MgCdGe2As4 (I-4, No. 82) / r2SCAN / lowest optical phonon at the zone centre (negative if imaginary): 59.10 cm⁻¹
CdInAlTe4 (I-4, No. 82) / PET-MAD-S 1.6 (machine-learned potential) / lowest optical phonon at the zone centre (negative if imaginary): 51.85 cm⁻¹ / mean lattice thermal conductivity at 300 K: 3.528 W/(m K) / lattice thermal conductivity across the c axis at 300 K: 3.223 W/(m K) / lattice thermal conductivity along the c axis at 300 K: 4.138 W/(m K) / mean lattice thermal conductivity at 300 K with a single isotope of each element: 3.577 W/(m K)
1T-PdSe2 (P-3m1), +1.5% shear strain between [0001] and [1-100] / PBEsol / lowest optical phonon at the zone centre (negative if imaginary): 110.5 cm⁻¹
WTiSe3Te (P3m1, No. 156), -4.5% biaxial strain parallel to (0001), zero out-of-plane strain / r2SCAN+D3(BJ) / lowest optical phonon at the zone centre (negative if imaginary): 18.55 cm⁻¹